Simulation summary

In₃RuLa₂ (space group No. 194) by r2SCAN meta-GGA → In 5s orbital occupancy per atom 1.0, mean energy of the filled indium 5s states measured from the Fermi level -5.82 eV, In 5p orbital occupancy per atom 2.1, mean energy of the filled indium 5p states measured from the Fermi level -2.56 eV
CoV₆Ge (space group No. 200) by r2SCAN meta-GGA → Ge 4p orbital occupancy per atom 3.2, mean energy of the filled germanium 4p states measured from the Fermi level -4.01 eV
ZrS2 (space group P63/mmc) by r2SCAN+rVV10 → Zr 4d orbital occupancy per atom 2.6, S 3p orbital occupancy per atom 4.6, DOS-weighted average of E − E_VBM over occupied S 3p states -2.30 eV
TaNdO₄ (space group No. 13) by r2SCAN meta-GGA → Nd 5d orbital occupancy per atom 1.1, DOS-weighted average of E − E_VBM over occupied Nd 5d states -2.69 eV, Ta 5d orbital occupancy per atom 2.3, DOS-weighted average of E − E_VBM over occupied Ta 5d states -3.36 eV, O 2p orbital occupancy per atom 4.9, DOS-weighted average of E − E_VBM over occupied O 2p states -2.04 eV
In₄ScSrO₈ (space group No. 160) by r2SCAN meta-GGA → Sc 3d orbital occupancy per atom 1.1, mean energy of the filled scandium 3d states measured from the Fermi level -5.48 eV, In 5s orbital occupancy per atom 0.7, mean energy of the filled indium 5s states measured from the Fermi level -6.99 eV, In 5p orbital occupancy per atom 0.7, mean energy of the filled indium 5p states measured from the Fermi level -5.75 eV
Ba2Ag5Au3 (space group Ibam) by r2SCAN meta-GGA → Ba 5p orbital occupancy per atom 6.0, mean energy of the filled barium 5p states measured from the Fermi level -13.93 eV, Ag 4d orbital occupancy per atom 9.9, mean energy of the filled silver 4d states measured from the Fermi level -4.70 eV, Au 5d orbital occupancy per atom 9.8, mean energy of the filled gold 5d states measured from the Fermi level -4.33 eV
Ga₅Co₄Mn (space group No. 123) by r2SCAN meta-GGA → Mn 3d orbital occupancy per atom 5.8, mean energy of the filled manganese 3d states measured from the Fermi level -2.53 eV, Co 3d orbital occupancy per atom 8.0, mean energy of the filled cobalt 3d states measured from the Fermi level -1.82 eV, Ga 4s orbital occupancy per atom 1.1, mean energy of the filled gallium 4s states measured from the Fermi level -7.74 eV
SnSc₃K₃Se₈ (space group No. 166) by r2SCAN+rVV10 → Se 4p orbital occupancy per atom 4.8, DOS-weighted average of E − E_VBM over occupied Se 4p states -1.91 eV
K₂PdN₄O₁₂ (space group No. 14) by r2SCAN meta-GGA → O 2p orbital occupancy per atom 4.4, DOS-weighted average of E − E_VBM over occupied O 2p states -4.06 eV
NpCs₂O₂S₂ (space group No. 12) by r2SCAN+rVV10 → Cs 5p orbital occupancy per atom 5.9, DOS-weighted average of E − E_VBM over occupied Cs 5p states -7.29 eV, Np 6d orbital occupancy per atom 2.2, DOS-weighted average of E − E_VBM over occupied Np 6d states -3.85 eV, Np 5f orbital occupancy per atom 3.8, DOS-weighted average of E − E_VBM over occupied Np 5f states -1.51 eV
sarcopside Fe3(PO4)2 (space group P21/c) by r2SCAN+U → Fe 3d orbital occupancy per atom 6.2, DOS-weighted average of E − E_VBM over occupied Fe 3d states -3.28 eV, P 3p orbital occupancy per atom 1.0, DOS-weighted average of E − E_VBM over occupied P 3p states -6.90 eV, O 2p orbital occupancy per atom 5.1, DOS-weighted average of E − E_VBM over occupied O 2p states -4.71 eV
Ga₂Ru₃Zr (space group No. 164) by r2SCAN meta-GGA → Zr 4d orbital occupancy per atom 2.9, mean energy of the filled zirconium 4d states measured from the Fermi level -2.86 eV, Ru 4d orbital occupancy per atom 7.4, mean energy of the filled ruthenium 4d states measured from the Fermi level -2.11 eV, Ga 4s orbital occupancy per atom 1.0, mean energy of the filled gallium 4s states measured from the Fermi level -7.22 eV